TiRhZn in P-3m1 was studied in PBEsol, where its elastic constant C33 equals 296.3 GPa, its elastic constant C44 equals 29.56 GPa, its Drude plasma energy (mean over directions) equals 3.116 eV, its Drude plasma energy (in the basal plane) equals 3.284 eV, its Drude plasma energy (along c) equals 2.751 eV and its resistivity times mean free path, ρλ (mean over directions) equals 18.57 10⁻¹⁶ Ω m². ordered MoGe0.5Si1.5 in P4/nmm, no. 129 was studied in PBEsol, where its elastic constant C33 equals 483.6 GPa, its elastic constant C44 equals 193.8 GPa, its Poisson's ratio (Hill average) equals 0.164, its longitudinal speed of sound in a polycrystal equals 7.989 km/s, its transverse speed of sound in a polycrystal equals 5.064 km/s and its elastic Debye temperature equals 693.9 K. Within PBEsol, cesium lithium iridium chloride (Cs2LiIrCl6) in P-3m1, no. 164 is found to have an elastic constant C33 of 29.23 GPa, an elastic constant C44 of 3.29 GPa, a Poisson's ratio (Hill average) of 0.281, a longitudinal speed of sound in a polycrystal of 2.278 km/s, a transverse speed of sound in a polycrystal of 1.258 km/s and an elastic Debye temperature of 139.9 K. rubidium barium thallium iodide (RbBa2TlI6) in R3, no. 146 was studied in PBEsol, where its elastic constant C33 equals 12.21 GPa, its elastic constant C44 equals 3.39 GPa, its Poisson's ratio (Hill average) equals 0.402, its longitudinal speed of sound in a polycrystal equals 1.943 km/s, its transverse speed of sound in a polycrystal equals 0.787 km/s and its elastic Debye temperature equals 71.50 K. Within PBEsol, V4GaC2P in P-6m2 is found to have an elastic constant C33 of 350.2 GPa, an elastic constant C44 of 184.4 GPa, a Poisson's ratio (Hill average) of 0.223, a longitudinal speed of sound in a polycrystal of 8.099 km/s, a transverse speed of sound in a polycrystal of 4.834 km/s and an elastic Debye temperature of 712.0 K. Rh2PdZn3 in P4/mmm was studied in HSE06, where its elastic constant C33 equals 236.4 GPa, its elastic constant C44 equals 94.96 GPa, its Poisson's ratio (Hill average) equals 0.309, its longitudinal speed of sound in a polycrystal equals 5.106 km/s, its transverse speed of sound in a polycrystal equals 2.686 km/s and its elastic Debye temperature equals 374.4 K. Pd3Pt3GeSi2 in P-6 was studied in PBEsol, where its elastic constant C33 equals 229.1 GPa, its elastic constant C44 equals 93.61 GPa, its Poisson's ratio (Hill average) equals 0.376, its longitudinal speed of sound in a polycrystal equals 4.693 km/s, its transverse speed of sound in a polycrystal equals 2.091 km/s and its elastic Debye temperature equals 288.4 K. K5InO2S in P4/mmm, no. 123 was studied in PBEsol, where its elastic constant C33 equals 52.48 GPa, its elastic constant C44 equals 13.44 GPa, its Poisson's ratio (Hill average) equals 0.250, its longitudinal speed of sound in a polycrystal equals 4.029 km/s, its transverse speed of sound in a polycrystal equals 2.326 km/s and its elastic Debye temperature equals 252.0 K. Within PBEsol, TlHBr2 in I4/mcm is found to have an elastic constant C33 of 18.36 GPa, an elastic constant C44 of 6.65 GPa, a Poisson's ratio (Hill average) of 0.326, a longitudinal speed of sound in a polycrystal of 2.204 km/s, a transverse speed of sound in a polycrystal of 1.121 km/s and an elastic Debye temperature of 125.1 K. silver zinc vanadium oxide (AgZnVO4) in I-4, no. 82 was studied in LDA, where its elastic constant C33 equals 96.83 GPa, its elastic constant C44 equals 17.65 GPa, its Poisson's ratio (Hill average) equals 0.405, its longitudinal speed of sound in a polycrystal equals 4.388 km/s, its transverse speed of sound in a polycrystal equals 1.752 km/s and its elastic Debye temperature equals 242.9 K. yttrium zirconium arsenide (YZrAs) in P4/nmm, no. 129 was studied in HSE06, where its elastic constant C33 equals 195.7 GPa, its elastic constant C44 equals 64.50 GPa, its Poisson's ratio (Hill average) equals 0.258, its longitudinal speed of sound in a polycrystal equals 5.258 km/s, its transverse speed of sound in a polycrystal equals 3.002 km/s and its elastic Debye temperature equals 353.4 K. Within PBEsol, SrCaCu2As2 in P-3m1 is found to have an elastic constant C33 of 84.91 GPa, an elastic constant C44 of 39.74 GPa, a Poisson's ratio (Hill average) of 0.221, a longitudinal speed of sound in a polycrystal of 4.870 km/s, a transverse speed of sound in a polycrystal of 2.915 km/s and an elastic Debye temperature of 351.3 K. scandium rhodium aluminum silicide (Sc3RhAl3Si2) in P-62m, no. 189 was studied in PBEsol, where its elastic constant C33 equals 213.0 GPa, its elastic constant C44 equals 106.9 GPa, its Poisson's ratio (Hill average) equals 0.208, its longitudinal speed of sound in a polycrystal equals 7.495 km/s, its transverse speed of sound in a polycrystal equals 4.551 km/s and its elastic Debye temperature equals 585.9 K. Within PBEsol, WCu6Sn intermetallic in P4/mmm, no. 123 is found to have an elastic constant C33 of 186.0 GPa, an elastic constant C44 of 96.38 GPa, a Poisson's ratio (Hill average) of 0.389, a longitudinal speed of sound in a polycrystal of 4.464 km/s, a transverse speed of sound in a polycrystal of 1.906 km/s and an elastic Debye temperature of 271.5 K. LaSc2In3 intermetallic in P4/mmm, no. 123 was studied in PBEsol, where its elastic constant C33 equals 90.73 GPa, its elastic constant C44 equals 56.35 GPa and its Poisson's ratio (Hill average) equals 0.316. Within PBEsol, V6RuMo intermetallic in P4/mmm, no. 123 is found to have an elastic constant C33 of 380.8 GPa, an elastic constant C44 of 54.58 GPa, a Poisson's ratio (Hill average) of 0.357, a longitudinal speed of sound in a polycrystal of 6.436 km/s, a transverse speed of sound in a polycrystal of 3.036 km/s and an elastic Debye temperature of 430.7 K. Within PBEsol, ordered PbS0.8Se0.2 in I4/mmm, no. 139 is found to have an elastic constant C33 of 145.5 GPa, an elastic constant C44 of 19.06 GPa, a Poisson's ratio (Hill average) of 0.267, a longitudinal speed of sound in a polycrystal of 3.590 km/s, a transverse speed of sound in a polycrystal of 2.024 km/s and an elastic Debye temperature of 225.5 K. TiPtS2Se2 in P-3m1, no. 164 was studied in HSE06+D3(BJ), where its elastic constant C33 equals 47.16 GPa, its elastic constant C44 equals 24.14 GPa and its Poisson's ratio (Hill average) equals 0.232. Within PBEsol, magnesium zirconate in R3c, no. 161 is found to have an elastic constant C33 of 232.4 GPa, an elastic constant C44 of 86.98 GPa, a Poisson's ratio (Hill average) of 0.275, a longitudinal speed of sound in a polycrystal of 7.536 km/s, a transverse speed of sound in a polycrystal of 4.201 km/s and an elastic Debye temperature of 618.3 K. copper gallium aluminum telluride (Cu2GaAlTe4) in I-42m, no. 121 was studied in PBEsol, where its elastic constant C33 equals 79.95 GPa, its elastic constant C44 equals 34.76 GPa, its Poisson's ratio (Hill average) equals 0.304, its longitudinal speed of sound in a polycrystal equals 4.012 km/s, its transverse speed of sound in a polycrystal equals 2.128 km/s and its elastic Debye temperature equals 236.6 K. Y3RuNi2 intermetallic in P4/mmm, no. 123 was studied in PBEsol, where its elastic constant C33 equals 161.2 GPa, its elastic constant C44 equals 38.09 GPa, its Drude plasma energy (mean over directions) equals 4.481 eV, its Drude plasma energy (in the basal plane) equals 4.000 eV, its Drude plasma energy (along c) equals 5.314 eV and its resistivity times mean free path, ρλ (mean over directions) equals 13.28 10⁻¹⁶ Ω m². RbBC in P6_3/mmc, no. 194 was studied in PBEsol, where its elastic constant C33 equals 244.8 GPa, its elastic constant C44 equals 48.28 GPa, its Poisson's ratio (Hill average) equals 0.188, its longitudinal speed of sound in a polycrystal equals 7.250 km/s, its transverse speed of sound in a polycrystal equals 4.494 km/s and its elastic Debye temperature equals 635.0 K. HgCd2S2Se in I-4m2 was studied in PBEsol, where its elastic constant C33 equals 68.92 GPa, its elastic constant C44 equals 23.61 GPa, its Poisson's ratio (Hill average) equals 0.372, its longitudinal speed of sound in a polycrystal equals 3.633 km/s, its transverse speed of sound in a polycrystal equals 1.641 km/s and its elastic Debye temperature equals 185.6 K. magnesium tantalum iodide (MgTaI4) in R-3m, no. 166 was studied in rVV10, where its elastic constant C33 equals 34.57 GPa, its elastic constant C44 equals 7.99 GPa and its Poisson's ratio (Hill average) equals 0.282.